First-principles data

1. YSc3GaN5 [R3m]: MACE-MPA-0+D3(BJ) (machine-learned potential) formation enthalpy -1.64 eV atom⁻¹
2. In₄GaBAs₆ [Cm]: r²SCAN formation enthalpy -0.20 eV atom⁻¹
3. Fe₃AlH [Pm3̄m], ferromagnetic order: PBEsol formation enthalpy -0.21 eV atom⁻¹
4. FeAlN₂O₈ [C2]: PBE formation enthalpy -0.63 eV atom⁻¹